## MgVSe₂ in R-3m
r2SCAN results
ρ_calc: 4.92 g/cm³
E_hull (compound itself excluded from the hull): 62 meV per atom
crystal binding energy relative to isolated atoms: 4.06 eV/atom

## (010) BNO₄ surface in Cc
r²SCAN+rVV10 results
remark: perhaps lowered by a distortion
surface energy γ: 0.18 J/m²

## MnRuO₃(SO₄) in P-3
r²SCAN+U+rVV10 results
atomic volume: 10.9 Å³/atom

## Al3Sn2F17 in C2
r2SCAN results
ρ_calc: 3.66 g/cm³
crystal binding energy relative to isolated atoms: 4.72 eV/atom

## Tm2GeTe4 in Fd-3m
r²SCAN+rVV10 results
atomic volume: 34.4 Å³/atom

## Y₈Ti₅Tc₃O₂₈ in R-3m
r²SCAN+U results
ΔH_f: -3.36 eV/atom

## CoMn₂Br₆ in Pnnm
a study of an altermagnet's splitting in HSE06 (with r²SCAN+rVV10's k-mesh correction) results
remark: from a coarse k-mesh
average altermagnetic splitting ⟨ΔE⟩ from HSE06: 0.067 eV

## Cs₂HgSnTe₄ in I-42m
r²SCAN+rVV10 results
magnetic moment per atom: 0.00 Bohr magnetons per atom

## Li₂FeF₄ in Cmmm
r²SCAN+U results
ΔH_f: -2.69 eV/atom

## PdSc₂O₄ in Immm
r2SCAN results
ΔH_f: -2.80 eV/atom

## Ag17Pt4Se11 in P-3, no spin
r²SCAN+rVV10 results
atomic volume: 19.6 Å³/atom

## Au₂MoO₄ in C2/c
r2SCAN results
atomic volume: 14.3 Å³/atom